Simulation summary

| crystal | symmetry | case | method | result |
|---|---|---|---|---|
| cubic CoPd₇ | Fm3̄m, no. 225 | - | DFT-PBEsol | minimum optical phonon frequency ω_min at the Γ point (imaginary modes negative) 79.12 cm-1 |
| rhombohedral PbSc₂SnO₆ | R3, no. 146 | - | DFT-r2SCAN | minimum optical phonon frequency ω_min at the Γ point (imaginary modes negative) 83.07 cm-1; average high-frequency dielectric constant 4.939; static refractive index n(0) averaged over directions 2.223; signed birefringence (nε − nω) -0.057 |
| monoclinic BiSbAlS₄Br | Cm, no. 8 | -1.6% (001) biaxial strain | HSE06+D3(BJ) | theoretical VBM–CBM gap 2.13 eV |
| tetragonal LaRu₂SiAs | I4mm, no. 107 | - | PET-OMAD-S (machine-learned potential) | compression modulus 130 GPa |